Calculations on an atomically thin sheet of In5GaTe3Se3 with DFT-r2SCAN yield an ionization energy of 5.83 eV.

Calculations on a neutral tellurium-on-indium antisite defect in indium gallium telluride In2GaTe3 (space group Immm) (30 atoms per supercell) with DFT (LDA) yield a density of states within about 0.4 eV of the Fermi level of 0.415 states/eV per atom.

Calculations on a neutral chlorine self-interstitial in barium strontium chloride BaSrCl4 (space group P4/mmm) (24 atoms per supercell) with DFT-PBEsol yield a net spin moment of the cell of 1 μB and a largest spin moment on one atom of 0.355 μB.

Calculations on a neutral missing silicon atom (site 1 of 4) in GeSi2N4 (space group Pm) (28-atom supercell, referenced to the pure elements) with DFT-PBE yield a defect formation energy of 11.12 eV.